DFT results

- bond scission of adsorbed CH3C(CH3)CH3 that gives CH3C(CH2)CH3* and H* on ruthenium (10-15): harmonic transition-state theory on optB88-vdW//rev-vdW-DF2 (remark: the same calculation in rev-vdW-DF2 missed its lab check on barriers) log10 of the rate constant of the forward reaction in s⁻¹ at 200 °C 12.6, log10 of the rate constant of the forward reaction in s⁻¹ at 300 °C 12.7, log10 of the rate constant of the forward reaction in s⁻¹ at 400 °C 12.8, log10 of the site-normalized backward rate constant in s⁻¹ at unit coverages, 300 °C 5.6
- MoO2(C2H5)Br* dissociation into MoO2Br* and C2H5* on Mo(110): harmonic transition-state theory on RPBE//rev-vdW-DF2 log10 of the rate constant of the forward reaction in s⁻¹ at 200 °C 6.2, log10 of the rate constant of the forward reaction in s⁻¹ at 300 °C 7.4, log10 of the rate constant of the forward reaction in s⁻¹ at 400 °C 8.3, log10 of the site-normalized backward rate constant in s⁻¹ at unit coverages, 300 °C 5.1